With r²SCAN, we obtain for Ag5(PO4)Te (space group P4/nmm) a highest infrared-active longitudinal optical mode frequency of 1017 cm⁻¹.